Computed values

compound & space group & theory & remark & result \\
\hline
ZrNi2Hg3 & P6/mmm & PET-OMat-S (machine-learned potential) & - & Voigt–Reuss–Hill shear modulus 29.58 GPa; Young's modulus (Voigt–Reuss–Hill average) 81.50 GPa; elastic stiffness coefficient c$_{11}$ 142.3 GPa; elastic stiffness coefficient c$_{12}$ 111.3 GPa; elastic stiffness coefficient c$_{13}$ 81.17 GPa; elastic stiffness coefficient c$_{33}$ 168.6 GPa \\
CaO6Br2 & C2/c & PBEsol & without LO-TO splitting & highest phonon wavenumber at q = 0 (without LO–TO splitting) 798 cm^-1 \\